Simulation summary

crystal; symmetry; method; remark; result
PbInIO6; P312; HSE06 hybrid DFT; -; calculated VBM–CBM gap 3.06 eV
monoclinic Cu3SrSi2; C2/m; r2SCAN meta-GGA; -; average volume per atom 16.7 Å³ per atom
orthorhombic Pt3NiO6; Pbam; Boltzmann equation in r2SCAN+U; without scattering by spins; "ratio of κ_ph along the most conductive direction to that along the least conductive (300 K, Boltzmann equation, r²SCAN+U) 1.76; lowest directional κ_L at 300 K (r2SCAN+U, phonon BTE) 24.03 W/mK; average κ_lat (r2SCAN+U, 300 K) 31.1 W/mK"
hexagonal Ga3ZnTi5(0001) surface; P63/mcm; r2SCAN meta-GGA; -; γ_surf 1.90 J/m^2
CaSn2As2; R-3m; vdW-DF-cx; -; average volume per atom 25.8 Å³ per atom
monoclinic Sc2GeO5; P21/c; r2SCAN meta-GGA; -; bulk modulus 146 GPa
double perovskite MnNiTb2O6; -; r2SCAN+U; -; average volume per atom 10.9 Å³ per atom
rhombohedral ZnHgSeS; R3m; r2SCAN+rVV10; -; "shear elastic modulus 20 GPa; elastic modulus 54 GPa"